Calculated properties

Within transition-state theory on optB88-vdW//r²SCAN+rVV10, the reaction Hf(MeCp)2Me(OMe) → Hf(MeCp)2Me* + OMe* (Hf(MeCp)2Me(OMe) = methoxo(methyl)bis(methylcyclopentadienyl)hafnium) on bare TiN(100) (1.16 nm² cell, gas at 10 Pa) (remark: r2SCAN+rVV10 missed its lab check on sticking probabilities; with estimated vibrations) is found to have a common logarithm of the forward reaction rate coefficient (per second, from the adsorbed state) at 250 °C of 3.0. the gas-phase reaction SiMe3(NHSiMe3) → SiMe2(NHSiMe3) + Me was studied in ωB97M(2)//PBE0-D3(BJ), where its BDE_298 equals 391.6 kJ mol⁻¹.